Simulation summary

According to r²SCAN, VAu3 (space group P63/mmc) has a V/N of 17.1 Å³ per atom.
According to SevenNet-0 (machine-learned potential), Mg2HgBeTe4 (space group P3m1) has a formation energy from the elements of -0.53 eV atom⁻¹.
According to HSE, orthorhombic Mn₂BiSb₃ (space group No. 42) (lattice fixed to that of Ti₂BiSb₃) has a N(E) within ~0.2 eV of EF of 0.371 states/eV per atom, a spin polarisation near the Fermi level of -23.72 % and a maximum site-projected spin moment of 4.108 μB.
According to HSEsol, SrLaPt2P2 (space group P-3m1) has a N(E) within ~0.2 eV of EF of 0.151 states/eV per atom.
According to LDA+U+SOC, tetragonal SrLaAu₄Sn₄ (space group No. 99) (remark: doubtful: the k-mesh, or the interpolation on it, may be too coarse) has a N(E) within ~0.2 eV of EF of 0.391 states/eV per atom.
According to r²SCAN, orthorhombic NbAlF₅ (space group No. 71) (remark: doubtful: a missing or small moment may come from starting with too little spin, or none) has a density ρ of 3.928 g cm⁻³, an average nearest-neighbor distance ⟨dNN⟩ of 1.825 Å, a unit-cell parameter a of 3.391 Å, a length of lattice vector b of 6.830 Å, a lattice constant c of 7.844 Å and a mean distance d_avg of the 6 nearest atoms from the Nb site of 2.255 Å.
At the DFT-LDA level, cubic Cs₂RbAgF₆ (space group No. 225) shows a V/N of 18.9 Å³ per atom.
According to GGA-PBEsol, orthorhombic TaTiCo₃Al₃ (space group No. 25) has a N(E) within ~0.2 eV of EF of 0.767 states/eV per atom.